Simulation summary

formula, case, theory, remark, Ge-Ge distance (bond to the leaving group) [Å], magnitude of the imaginary frequency [cm-1], Ge-O distance (forming bond) [Å], angle between the forming bond and the bond to the leaving group [degrees]
"first transition state in the aqueous cleavage of the Ge-Ge bond of Ge(OH)-Ge at a corner of a ten-atom cage cut from germanium and capped with H, as on a (111) face (a cluster model of germanium) by OH⁻", "3 further explicit waters, etchant at 1 mol/L, direct path with no adduct; at this point: Ge-O forms and Ge-Ge breaks", B3LYP-D4/C-PCM, the vibrations don't confirm a saddle, 3.312, 21, 1.909, 178